aqueous Zr-O scission with HF as the etching species (Zr(OH)F2-OZr(OH)3 cluster for ZrO2), plus 3 explicit H2O, etchant conc. 1 M, route beginning with attachment of the incoming group to the metal by r2SCAN-D4/SMD//B3LYP-D4 (remark: this method missed its lab check; includes the metal's uptake of water; the metal may hold too few waters; forms with a further bridge, which can be much lower, were left out) -> Gibbs energy of the product complex relative to the separated reactants (25 °C) -98.3 kJ/mol